Simulation summary

polar orthorhombic (Pca21) HfO2 with Er on 6.25% of the cation sites and compensating vacancies on 1.56% of the O sites ((001) film at -2% biaxial strain, one quasi-random Hf30Er2O63 cell, uniform polarization reversal with oxygen crossing the cation planes, through Pbcm) was studied in PBEsol (remark: not checked against measurements), where its polarization switching barrier equals 143.0 meV per formula unit, its reaction energy of polarization switching, E_final − E_initial, without dopant rearrangement equals 2.3 meV per formula unit and its spontaneous polarization Ps (half the switched charge along c) equals 66.6 μC/cm².